First-principles data

Calculations on Ti4Si3Ge (P2/m, monoclinic) with LDA yield a theoretical VBM–CBM gap of 0.0 eV.

With PBE0, we obtain for NaLiCu2Se2 (Immm, orthorhombic) a theoretical minimum direct band gap of 2.587 eV.